We ran r2SCAN+rVV10 on Cs₂HfAl₂As₄ (P4₂/mcm) and found that its incompressibility is 33 GPa.
We ran r²SCAN on KB₅C (P4/mmm) and found that its formation energy per atom is -0.1 eV per atom.
We ran r2SCAN+rVV10 on Nb₂I₇Br (Pc) (spin-unpolarized) and found that its V/N is 35 Å³ per atom.
We ran r2SCAN+rVV10 on KScS2 (P63/mmc) and found that its formation energy per atom is -2.1 eV per atom.